Na<sub>2</sub>PbMnCl<sub>6</sub> (sodium lead manganese chloride) (R3), Br incorporated on the Cl sublattice (site 1 of 2), 1 in 24
functional: LDA
net spin moment of the cell: 20 μB
largest spin moment on one atom: 4.764 μB